NbV2Mo(110) (P4/mmm, no. 123), thickness t = 8.7 Å by HSE12 => calculated band gap 0.0 eV
TiPd2(001) (I4/mmm, no. 139), thickness t = 12.9 Å by optB88-vdW => calculated band gap 0.0 eV
TiSn2TaS8 (P2/m, no. 10), two-dimensional crystal, 2L by DFT-LDA => calculated band gap 0.0 eV
VNi8(100) (I4/mmm, no. 139), thickness t = 11.1 Å by PBEsol+DMFT => calculated band gap 0.0 eV
Cd5STeSe3 (Pm, no. 6) by HSE06 hybrid DFT => calculated band gap 1.2 eV
GaGe2Sb(110) (I-42d, no. 122), thickness t = 8.4 Å by HSE06 hybrid DFT => calculated band gap 0.0 eV
Al2SbBi(110) (I-42d, no. 122), thickness t = 4.4 Å by TASK => calculated band gap 2.0 eV
Zr2IrP(001) (P2_1/m, no. 11), thickness t = 21.2 Å by HSE06 hybrid DFT => calculated band gap 0.0 eV
InGaPAs (Pmm2, no. 25) by HISS => calculated band gap 1.5 eV
Pb4SnSe2Te3(010) (C2/m, no. 12), thickness t = 8.9 Å by HSE06 hybrid DFT => calculated band gap 1.4 eV
AgCuSn (F-43m), (110) surface, 6.4 Å film by HSE06 hybrid DFT => calculated band gap 0.0 eV
As4S3Te3 (Cm), sheet, 1 layer by HSE06@PBE => calculated band gap 1.3 eV